DFT results

| Compound | Case | Functional | Minimum Au-Si distance from the solute [Å] | Bader charge of the Au solute [e] | Hirshfeld magnetic moment on the Au solute atom [μB] | Site volume of the Au solute from Voronoi tessellation [Å^3] |
|---|---|---|---|---|---|---|
| Au substituting for Si at the Σ5 (310)[001] symmetric tilt grain boundary in diamond-cubic Si | most stable site, charge 0, one solute atom per 0.94 nm² | DFT-r2SCAN | 2.40 | -1.21 | 0.17 | 22.0 |